Simulation summary

Q: What does r2SCAN give for ZrAl$_3$ [I4/mmm, #139] (D023 structure, in tension along [110], other stresses relaxed)?
A: The d$_{min}$(Zr–Al) at peak stress (neighbor pairs of the unstrained lattice) is 2.79 Å, the d$_{max}$(Zr–Al) at peak stress over pairs that are neighbors at zero strain is 3.33 Å, the shortest Al–Al bond length at peak stress among bonds present in the unstrained crystal is 2.79 Å and the d$_{max}$(Al–Al) at peak stress over the neighbour pairs of the undeformed lattice is 3.32 Å.